Calculated properties

EAM (force field) run on TiWAl2Co2 in Imm2, 1 + 1 superlattice (remark: doubtful: it relaxed to a cell whose proportions differ from the given one's by over 8%) finished: K0 = 145 GPa
r²SCAN run on CsRbBr2 in P4/mmm, tetragonal, (3+3) SL finished: calculated energy band gap = 4.89 eV
GW (G0W0 from PBEsol) run on Sc2InN3 in P3m1, trigonal finished: calculated energy band gap = 2.42 eV
PET-OMAD-S+D3(BJ) (machine-learned potential) run on RbNaLi2Se4 in P-6m2, hexagonal, (1+1) SL finished: volume = 23.4 A^3/atom